Computed values

With r²SCAN, we obtain for interstitial helium (Heᵢ) diffusion in RhAl (Pm3̄m) (highest-energy TS for 3D migration, He coordination: 2 Al + 2 Rh) a d_min(He-Al) of 1.89 Å, a d_min(He-Rh) of 1.97 Å, a shortest distance from He to any Al site of the undistorted host lattice of 1.63 Å and a site-to-site distance d for the He jump of 1.50 Å.

With r²SCAN, we obtain for interstitial helium (Heᵢ) diffusion in AuAl₂ (Fm3̄m) (helium kicking out lattice Al, top saddle of the three-dimensional diffusion network, He next to 1 Al and 1 Au, host Al pushed off their sites) a d_min(He-Al) of 1.84 Å, a d_min(He-Au) of 2.30 Å, a distance from He to the nearest ideal Al lattice site (vacant) of 0.89 Å and a site-to-site distance d for the He jump of 2.48 Å.